r2SCAN predicts that the (010) surface of TiSi (Cmmm) (12.5 Å film) (remark: doubtful: it includes the strain energy of another functional's geometry) has an E_surf of 1.17 J/m^2.

PBE gives the (11-20) face of LaLuO3 (P3m1, #156) (film thickness 5.6 Å) an electron affinity of 1.47 eV.